When Cu7SnS8 (copper tin sulfide) [F-43m, #216] is calculated with r2SCAN meta-GGA, the energy of formation is -0.4 eV/atom. We ran r2SCAN meta-GGA on Tb11CdCoGe8Si3O40F2 [P-3m1, #164] and found that its energy of formation is -2.9 eV/atom. We ran r2SCAN+rVV10 on ordered Ga0.75Al0.25Sb0.5As0.5 [P-4m2, #115] and found that its energy of formation is -0.3 eV/atom. When Y4ON3 [C2/m] is calculated with r2SCAN meta-GGA, the energy of formation is -2.3 eV/atom. When Cu9Cd3GeSb3Se13 [R3] is calculated with r2SCAN meta-GGA, the energy of formation is -0.3 eV/atom. We ran r2SCAN+U on Nd3Ni2Ta3O14 (neodymium nickel tantalum oxide) [C2, #5] and found that its energy of formation is -3.1 eV/atom. We ran r2SCAN meta-GGA on Se2S [C2, #5] and found that its energy of formation is 0.0 eV/atom. As measured, As2Te3 (C2/m) has a formation enthalpy of -9 kcal/mol, or -0.0781 eV/atom (298 K). When As2Te3 [P6_3/mmc, #194] (no spin) is calculated with rev-vdW-DF2, the energy of formation is 0.0 eV/atom. We ran HSE06 hybrid DFT on orthorhombic MgGeN2 [Pna21] and found that its energy of formation is -0.6 eV/atom. We ran r2SCAN+rVV10 on Y4Se3S [Pm-3m] (no spin) and found that its energy of formation is -2.1 eV/atom. When AlSi2C2N [P3m1, #156] is calculated with r2SCAN+rVV10, the energy of formation is -0.7 eV/atom. We ran HSE06 hybrid DFT on TlBaTiNbO6 [R3m, #160] and found that its energy of formation is -2.6 eV/atom.